IrPTe [P2_13] by r2SCAN meta-GGA → me* 0.67 m_e
Nb3Mo2Co [P4/mmm] by HISS → mean density of states in a window of roughly ±0.4 eV centred on EF 0.552 states/eV per atom